When CCCH2CC(O)O* → CCH2CC(O)O* + C* on Ir(100) is calculated with harmonic transition-state theory on r2SCAN+rVV10//rev-vdW-DF2 (remark: the same calculation in rev-vdW-DF2 missed its lab check on barriers), the log10 of the forward rate constant in s⁻¹ (200 °C) is 4.8, the log10 of the forward rate constant in s⁻¹ (300 °C) is 6.2, the log10 of the forward rate constant in s⁻¹ (400 °C) is 7.3 and the log10 of the backward rate constant in s⁻¹ (300 °C, per site at unit coverages) is 0.0.

When a pair made of a F substitutional on O and a Hf substitutional on Si in α-quartz SiO2 in P3_221, trigonal (spin magnetic moments of 1 and 0 μB in charge states 0 and -1, respectively, metastable in charge state 0) is calculated with HISS (remark: one charge is never the lowest (negative U); it has rearranged away from the named sites; this method missed its lab check), the transition level above valence band (0/-1) is 5.10 eV and the transition level below conduction band (0/-1) is 3.87 eV.

We ran r2SCAN on HSE06 geometries on a Cu substitutional on B in BN in F-43m, cubic (charge 0, spin 1, about C2v symmetry, nucleus: B with 4 N at 1.53 to 1.57 Å, 2.65 Å from the atom with the most spin, mean of 4 alike) (remark: in a test radical the isotropic part was over 25% off the all-electron value) and found that its isotropic ¹¹B hyperfine coupling a is -6.63 MHz and its axial ¹¹B hyperfine coupling b (A∥ = a + 2b) is 0.94 MHz.

We ran r2SCAN on the recoil ejection of Si from the surface of bare β-Si3N4(10-10) (momentum imparted along the outward normal to Si lying 0.08 Å below the uppermost atom and held to the surface by 3 Si-N bonds, 1.32 nm² surface cell at 0 K) (remark: not checked against measurements) and found that its frozen-atom removal energy (to take neutral Si far away with every atom frozen) is 13.45 eV.

We ran r2SCAN on HSE06 geometries on B on C's site next to Be on Si's site in 4H-SiC in P63mc (4H polytype, charge 0, spin 1/2, on the hexagonal site of Si and the quasi-cubic site of C, about Cs symmetry, nucleus: C with 4 Si at 1.89 to 1.90 Å, 2.95 Å from the atom with the most spin, mean of 2 alike) (remark: this charge is never the stable one; probably depends on the cell's size; in a test radical the isotropic part was over 25% off the all-electron value) and found that its isotropic ¹³C hyperfine coupling a is 5.86 MHz and its axial ¹³C hyperfine coupling b (A∥ = a + 2b) is 3.31 MHz.

When the intermediate in the aqueous cleavage of the Si-O bond of SiH3-OH by water (3 further explicit waters, in pure water, associative path; at this point: adduct) is calculated with ωB97M-V/SMD//B3LYP-D4, the Si-O Wiberg bond order (bond to the leaving group) is 0.48, the intrinsic atomic orbital charge on the central Si is 1.02 e and the intrinsic atomic orbital charge on the leaving O is -0.92 e.

We ran PBEsol on P42/nmc tetragonal ZrO2, Mg on 6.25% of cation sites, compensating O vacancies on 3.12% of O sites (coherent with the (111) plane of the polar phase at +2% biaxial strain, in its own most stable orientation, one SQS supercell (Zr30Mg2O62)) (remark: the same calculation in r2SCAN+rVV10 missed its lab check; the tetragonal cell is distorted, and is tetragonal only on average) and found that its energy relative to the monoclinic film is -16.9 meV per formula unit.

When the reaction Mo(PhEt)2* + O* → Mo(cyclo[C(CHCH3)CHCHCHCHCH])(PhEt)* + OH* on Mo(321) precovered with 7.8 O per nm² (1.67 nm² cell, PhEt: ethylbenzene) is calculated with RPBE//rev-vdW-DF2 (remark: a pose with a barely broken bond is lower; an adsorbate's ring lies on the surface, and has nearly left its metal; an adsorbed state may be short-lived; the layer rearranges into a higher form than its reference, and a lower one may exist; the barrier may be far too high, as the path may not begin at the reactant's lowest pose; only an estimate, as no saddle converged), the activation barrier from the separately adsorbed reactants is 2.04 eV.

When Ge on Zn's site in zinc-blende ZnSe in F-43m (net spin 0 μB at charge +2 and 1 μB at charge +1) is calculated with r2SCAN + one-dimensional multiphonon theory with HSE06 coupling (remark: other routes probably dominate; depends on where the coupling is taken; such values missed their lab check badly, and real capture can be far faster), the direct multiphonon capture cross-section at 300 K (hole capture at charge +1) is 5e-20 cm².

We ran RPBE//rev-vdW-DF2 on the surface reaction Ru(CO)4_ads → Ru(CO)3_ads + CO_ads on Ru(0001) with an O precoverage of 5.9 × 10¹⁴ atoms/cm² (A = 1.02 nm²) (remark: the layer rearranges into a higher form than its reference, and a lower one may exist) and found that its activation barrier from the adsorbed reactant is 0.17 eV and its energy of the transition state relative to the gas-phase reactant is -1.08 eV.

When the ligand transfer F* + CH3COCl → Cl* + CH3COF, which hands Cl to a top Ga atom (originally bonded to 3 F and 2 O) on fluorinated β-Ga2O3 (010) surface with an F coverage of 11.6 nm⁻² (cell area 1.37 nm²) is calculated with HSE06-D3(BJ)//r2SCAN+rVV10 (remark: not checked against measurements; the ligand ends on another atom; the surface is metastable, as it has a lower form), the reaction energy (from the separated reactants to the separated products) is -0.61 eV.

We ran ωB97X-D3(BJ) on the transition state of the gas-phase ligand exchange SiH2I2 + Ga(CH3)3 → SiHI2CH3 + GaH(CH3)2 (singlet path) and found that its Ga-H distance (forming bond) is 1.75 Å and its Ga-H Mayer bond order (forming bond) is 0.32.

When interstitial N at the (101) twin boundary in MnP-type NiSi (0.99 solute atoms per nm²) is calculated with RPBE (remark: not checked against measurements; a lower structure may exist), the segregation energy from the same sort of site in bulk NiSi (negative if bound) (most stable site) is -1.48 eV.

When the one-electron reduction of aqueous [WOF4(OH)]⁻, with uptake of one H⁺, to [WOF4(H2O)]⁻ is calculated with ωB97M-V/SMD//B3LYP-D4 with no outer waters (remark: this method missed its lab check; the method's mean absolute error on like measurements is 0.49 V), the standard reduction potential vs SHE is -0.22 V.

When the reaction O-H* + InMe3 → O-InMe2* + CH4 (first ligand exchange) on amorphous HfO2 with a surface OH density of 6.7 nm⁻² (simulation cell of area 1.19 nm²) is calculated with HSE06-D3(BJ)//r2SCAN+rVV10 (remark: one patch of a glass that a learned potential made), the lowest unoccupied level of the slab (after the step, with any gaseous product gone, relative to vacuum) is -1.22 eV.

When the band of the Ga-O stretch of O bonded to Ga and Si (mixed with the Si-O stretch of O bonded to Ga and Si; one mode per cell) at the reacting site after the step O-H* + SiH3(NiPr2) → O-SiH3* + HNiPr2 on amorphous InGaZnO4 with 6.9 OH/nm² (simulation cell of 1.2 nm²) is calculated with r2SCAN+rVV10 (remark: not checked against measurements; one small patch, and a learned potential made the glass; the product may have lower forms), the infrared intensity (per cell, field normal to the surface) is 3.6 km/mol.

When the decomposition of MoBr2* into MoBr* and Br* over the Mo/Si-terminated (110) facet of MoSi2 in its tetragonal phase is calculated with harmonic transition-state theory on rev-vdW-DF2 (remark: this method missed its lab check on barriers), the log10 of the forward rate constant in s⁻¹ (200 °C) is 1.5, the log10 of the forward rate constant in s⁻¹ (300 °C) is 3.5, the log10 of the forward rate constant in s⁻¹ (400 °C) is 4.9 and the log10 of the backward rate constant in s⁻¹ (300 °C, per site at unit coverages) is 8.4.

When bond scission in SiCl3F* yielding SiCl3* + F* on Si-terminated HfSi(210) (axes chosen so that b < c < a) is calculated with rev-vdW-DF2 (remark: not checked against measurements), the reaction energy (each species adsorbed separately) is -1.81 eV.

We ran ωB97X-D3(BJ) on the gas-phase oxidative addition Mo(EtCp)2 + HI → MoH(EtCp)2I and found that its Hirshfeld charge on the Mo in the first reactant is 0.36 e, its I-H distance (reacting bond in the second reactant) is 1.61 Å, its I-H Mayer bond order (reacting bond in the second reactant) is 0.99 and its Hirshfeld charge on the I in the second reactant is -0.06 e.

We ran rev-vdW-DF2 on an ordered monolayer of the phosphonic acid C18H39O3P (R-PO(OH)2 → RPO3H* + ½ H2, R = octadecyl) on clean Pd(111) (4.36 × 10¹⁴ molecules/cm², 2 per cell) (remark: r2SCAN+rVV10's magnetism here may be an artefact; without spin, though the layer may be magnetic) and found that its number of gauche bonds in the tails is 0 per cell, its mean number of bonds to the surface is 2 per molecule and its mean bond length from the molecule's O to the surface's Pd is 2.16 Å.

We ran PBEsol ΔSCF on r2SCAN+rVV10 geometries on a C atom (bonded to H, C and N; C-C 1.36 Å, C-N 1.38 Å) of intact adsorbed pyrrole on clean (100) surface of germanium with p(2×2) ordering of buckled dimers (coverage 0.78 × 10¹⁴ cm⁻²) (remark: not checked against measurements; less sure, as electrons probably drifted into a level that the hole pulls down) and found that its core-level C 1s binding-energy shift (relative to C bonded to H, N and C in gaseous pyrrole) is -0.49 eV.

We ran HSE06 on r2SCAN geometries on a Ga atom (bonded to 4 O; 3.21 Å from the defect) at an O vacancy holding two H (charge 0; as two H on metals; the missing O was bonded to 2 Ga and 1 Zn; nearest metals Ga at 1.7 Å, Ga at 1.9 Å, Zn at 2.0 Å, Zn at 3.0 Å and Ga at 3.1 Å) in amorphous gallium-zinc oxide (2:1 Ga:Zn) (remark: such values missed their lab check; a learned potential made the glass) and found that its quadrupole coupling C_Q of ⁷¹Ga is -13.1 MHz.

We ran HSE06 on r2SCAN geometries on an O atom (bonded to 3 Ga; 3.13 Å from the defect) at interstitial H (charge -1; as a hydroxyl; nearest metals Zn at 2.7 Å, In at 2.7 Å, In at 3.1 Å, Zn at 3.2 Å and Ga at 3.3 Å) in a-InGaZnO (In:Ga:Zn = 1:4:1) (remark: such values missed their lab check; a learned potential made the glass; metals trap two of the electrons, and in HSE06 such forms are almost never as stable as charge +1) and found that its quadrupole coupling C_Q of ¹⁷O is 5.72 MHz.

We ran rev-vdW-DF2 on Si3H8 adsorbed on Si-terminated PtSi(011) (axes b < a < c) precovered with 15.8 Si per nm² (A = 1.58 nm²) (remark: this method missed its lab check on clean surfaces; the search may have missed a lower arrangement of the layer) and found that its adsorption energy (negative if bound) is -0.56 eV and its change in adsorption energy from the clean surface (positive if weaker) is -0.08 eV.